Simulation summary

PET-OMat-S (machine-learned potential) gives YZrNi4 (F-43m) (at 15 GPa) a volume per atom of 13 Å^3/atom.